Calculated properties

Compound  Symmetry  Theory  Density of states within about 0.2 eV of the Fermi level [states/eV per atom]
orthorhombic Ti₂Pt₃  Cmcm, no. 63  TASK  0.537